At the HSE06 level, Nᵢ diffusion in rhombohedral perovskite LaAlO₃ (path: the lowest for long-range travel, charge -1) (remark: not checked against measurements) shows a migration barrier of 1.39 eV.